LAK on r²SCAN geometries predicts that a Zn atom (bonded to 5 O at 1.94 to 2.32 Å) in amorphous In-Zn mixed oxide with a molar In-to-Zn ratio of 1:2 (pristine, quenched model 5) (remark: such values missed their lab check; a learned potential made the glass) has a quadrupole coupling C_Q of ⁶⁷Zn of 27.8 MHz.
LAK on r²SCAN geometries gives a Zn atom (bonded to 4 O at 1.88 to 2.14 Å) in amorphous Ga-Zn mixed oxide with a molar Ga-to-Zn ratio of 1:2 (pristine, quenched model 6) (remark: such values missed their lab check; a learned potential made the glass) a quadrupole coupling C_Q of ⁶⁷Zn of 27.2 MHz.
r²SCAN with semicore states predicts that a Zn atom (bonded to 4 O at 1.96 to 2.05 Å) in amorphous In-Zn mixed oxide with a molar In-to-Zn ratio of 1:5 (pristine, quenched model 5) (remark: such values missed their lab check; a learned potential made the glass) has a quadrupole coupling C_Q of ⁶⁷Zn of -20.2 MHz.
LAK on r²SCAN geometries predicts that a Zn atom (bonded to 5 O; 2.71 Å from the defect) at interstitial H (charge +1; as a hydroxyl; nearest metals Ga at 2.4 Å, Zn at 2.4 Å, Zn at 2.5 Å, Ga at 2.6 Å and Zn at 2.7 Å) in amorphous Ga-Zn mixed oxide with a molar Ga-to-Zn ratio of 1:5 (remark: such values missed their lab check; a learned potential made the glass) has a quadrupole coupling C_Q of ⁶⁷Zn of -11.7 MHz.
DFT (r2SCAN) gives a Zn atom (bonded to 4 O; 3.90 Å from the defect) at interstitial H (charge -1; as H on metal; nearest metals Ga at 1.6 Å, In at 1.9 Å, Zn at 2.7 Å, Zn at 3.0 Å and Ga at 3.2 Å) in amorphous phase of In-Ga-Zn-O with 2:1:3 cation stoichiometry (remark: such values missed their lab check; a learned potential made the glass; usually not the lowest form at this charge) a quadrupole coupling C_Q of ⁶⁷Zn of -19.9 MHz and a field-gradient asymmetry η of 0.21.
HSE06 on r²SCAN geometries gives a Zn atom (bonded to 5 O; to 4 O without the defect; 2.28 Å from the defect) at interstitial H (charge +1; as a hydroxyl; nearest metals Zn at 2.3 Å, Zn at 2.4 Å, In at 2.7 Å, Zn at 2.9 Å and In at 2.9 Å) in amorphous In-Zn mixed oxide with a molar In-to-Zn ratio of 2:1 (remark: such values missed their lab check; a learned potential made the glass) a quadrupole coupling C_Q of ⁶⁷Zn of -12.2 MHz.
DFT (r2SCAN) predicts that a Zn atom (bonded to 4 O; 2.52 Å from the defect) at interstitial H (charge -1; as a hydroxyl; nearest metals Zn at 2.5 Å, Ga at 2.6 Å, Ga at 2.6 Å, Zn at 2.7 Å and Zn at 2.9 Å) in amorphous Ga-Zn mixed oxide with a molar Ga-to-Zn ratio of 1:1 (remark: such values missed their lab check; a learned potential made the glass; metals trap two of the electrons) has a quadrupole coupling C_Q of ⁶⁷Zn of 18.2 MHz and a field-gradient asymmetry η of 0.87.
DFT (r2SCAN) gives a Zn atom (bonded to 5 O; to 4 O without the defect; 2.52 Å from the defect) at interstitial H (charge -1; as a hydroxyl; nearest metals Zn at 2.5 Å, Zn at 2.6 Å, Zn at 2.7 Å, Zn at 2.7 Å and Zn at 2.8 Å) in amorphous In-Zn mixed oxide with a molar In-to-Zn ratio of 1:3 (remark: such values missed their lab check; a learned potential made the glass; it may ionize in a larger cell; metals trap two of the electrons, and in HSE06 such forms are almost never as stable as charge +1; includes a lasting rearrangement of the glass) a quadrupole coupling C_Q of ⁶⁷Zn of 25.4 MHz and a field-gradient asymmetry η of 0.82.
LAK on r²SCAN geometries predicts that a Zn atom (bonded to 4 O; 2.60 Å from the defect) at interstitial H (charge -1; as H on metal; nearest metals Zn at 1.6 Å, Zn at 1.8 Å, Zn at 2.6 Å, Ga at 2.9 Å and Ga at 3.4 Å) in amorphous phase of In-Ga-Zn-O with 1:3:6 cation stoichiometry (remark: such values missed their lab check; a learned potential made the glass; usually not the lowest form at this charge; includes a lasting rearrangement of the glass; the sign means little, as η is near 1) has a quadrupole coupling C_Q of ⁶⁷Zn of 35.6 MHz.
HSE06 on r²SCAN geometries predicts that a Zn atom (bonded to 4 O; 3.78 Å from the defect) at an O vacancy (charge 0; the missing O was bonded to 3 Ga; nearest metals Ga at 1.5 Å, Ga at 1.9 Å, Ga at 2.2 Å, Ga at 3.1 Å and Zn at 3.4 Å) in amorphous Ga-Zn mixed oxide with a molar Ga-to-Zn ratio of 2:1 (remark: such values missed their lab check; a learned potential made the glass; includes a lasting rearrangement of the glass) has a quadrupole coupling C_Q of ⁶⁷Zn of 29.1 MHz.
HSE06 on r²SCAN geometries predicts that a Zn atom (bonded to 5 O; to 4 O without the defect; 2.45 Å from the defect) at an O vacancy with one H 4.8 Å away (charge -1; as H on metal; the missing O was bonded to 1 In and 2 Zn; the metals nearest to the vacant site are In at 1.4 Å, Zn at 2.0 Å, Zn at 2.5 Å, Zn at 3.1 Å and Zn at 3.3 Å) in amorphous phase of In-Ga-Zn-O with 1:1:2 cation stoichiometry (remark: such values missed their lab check; a learned potential made the glass; metals trap two of the electrons, and in HSE06 such forms are almost never as stable as charge +1) has a quadrupole coupling C_Q of ⁶⁷Zn of 31.8 MHz.
LAK on r²SCAN geometries predicts that a Zn atom (bonded to 4 O; 3.68 Å from the defect) at an O vacancy holding one H (charge +1; as H on metal; the missing O was bonded to 1 In and 2 Zn; nearest metals Zn at 1.7 Å, Zn at 1.9 Å, In at 2.2 Å, Zn at 3.3 Å and Zn at 3.5 Å) in amorphous In-Zn mixed oxide with a molar In-to-Zn ratio of 1:1 (remark: such values missed their lab check; a learned potential made the glass) has a quadrupole coupling C_Q of ⁶⁷Zn of 25.6 MHz.
LAK on r²SCAN geometries predicts that a Zn atom (bonded to 4 O at 1.95 to 2.10 Å) in amorphous In-Ga-Zn oxide (In:Ga:Zn = 5:1:3) (defect-free, quenched sample 6) (remark: such values missed their lab check; a learned potential made the glass) has a quadrupole coupling C_Q of ⁶⁷Zn of 18.8 MHz.
LAK on r²SCAN geometries predicts that a Zn atom (bonded to 4 O at 1.92 to 2.05 Å) in amorphous InGaZnO4 cooled from the melt at 3 K/ps (pristine, quenched model 6) (remark: such values missed their lab check; a learned potential made the glass) has a quadrupole coupling C_Q of ⁶⁷Zn of 36.7 MHz.
HSE06 on r²SCAN geometries gives a Zn atom (bonded to 4 O; 2.44 Å from the defect) at interstitial H (charge +1; as a hydroxyl; nearest metals Ga at 2.3 Å, Zn at 2.4 Å, Zn at 2.4 Å, Ga at 2.7 Å and Zn at 2.7 Å) in amorphous phase of In-Ga-Zn-O with 1:3:2 cation stoichiometry (remark: such values missed their lab check; a learned potential made the glass) a quadrupole coupling C_Q of ⁶⁷Zn of -25.7 MHz.